DFT results

With HSE06 (VASP, on a learned potential's structure), we obtain for the P hop via Si³⁺-O-Si⁴⁺ at the Si(110)–SiO2 interface (model A, crossing site 19, ∠Si-O-Si = 143°, ε = +3.5%) a migration barrier of 1.75 eV.

With r2SCAN (VASP, on a learned potential's structure, mesh: 3), we obtain for B migration along Si²⁺-O-Si⁴⁺ at the Si(001)/SiO2 interface (model B, across site 21, Si-O-Si angle 150°) a migration barrier of 0.34 eV.

Calculations on S hopping along Si²⁺-O-Si⁴⁺ at a Si(110)/SiO2 interface, model A (across 27: Si-O-Si 149°) with hybrid DFT (HSE06) yield a migration barrier of 1.42 eV.

Calculations on the Si⁰ → Si³⁺ → O pathway for H diffusion at the Si(110)–SiO2 interface (model H, entry 52, Si–Si = 2.31 Å, Si–O–Si = 146°) with r2SCAN (VASP, on a learned potential's structure, mesh: 2) yield a migration barrier of 1.36 eV.